compound & symmetry & theory & result \\
\hline
S19Sm10 & P42/n & DFT (r2SCAN) & average QTAIM atomic volume of Sm 17.0 Å³; average QTAIM atomic volume of S 24.0 Å³ \\
C9H3N3 & P21 & r²SCAN+rVV10 & average QTAIM atomic volume of C 10.1 Å³; average QTAIM atomic volume of H 5.3 Å³; average QTAIM atomic volume of N 23.4 Å³ \\
C10H10Br2Cl4CuN2 & P-1 & r²SCAN+rVV10 & average QTAIM atomic volume of N 13.3 Å³; average QTAIM atomic volume of H 5.2 Å³; average QTAIM atomic volume of Cu 13.3 Å³; average QTAIM atomic volume of C 10.2 Å³; average QTAIM atomic volume of Br 34.4 Å³; average QTAIM atomic volume of Cl 31.5 Å³ \\
CsI8K4Rb3 & R-3m & r²SCAN+rVV10 & average QTAIM atomic volume of Cs 40.4 Å³; average QTAIM atomic volume of Rb 31.0 Å³; average QTAIM atomic volume of K 23.3 Å³; average QTAIM atomic volume of I 63.9 Å³ \\
IrRh2W & Amm2 & DFT (r2SCAN) & average QTAIM atomic volume of W 12.7 Å³; average QTAIM atomic volume of Rh 14.1 Å³; average QTAIM atomic volume of Ir 15.9 Å³ \\
henmilite (B2Ca2CuH12O12) & - & r²SCAN+U & average QTAIM atomic volume of Ca 11.7 Å³; average QTAIM atomic volume of Cu 11.3 Å³; average QTAIM atomic volume of H 2.2 Å³; average QTAIM atomic volume of B 1.2 Å³; average QTAIM atomic volume of O 15.0 Å³ \\
C5H15NO6P2 & P-1 & r²SCAN+rVV10 & average QTAIM atomic volume of C 9.2 Å³; average QTAIM atomic volume of H 4.8 Å³; average QTAIM atomic volume of P 3.4 Å³; average QTAIM atomic volume of O 18.0 Å³; average QTAIM atomic volume of N 8.5 Å³ \\
Ag2Br6PbSr & R-3 & r²SCAN+rVV10 & average QTAIM atomic volume of Ag 20.0 Å³; average QTAIM atomic volume of Sr 19.3 Å³; average QTAIM atomic volume of Pb 24.8 Å³; average QTAIM atomic volume of Br 38.1 Å³ \\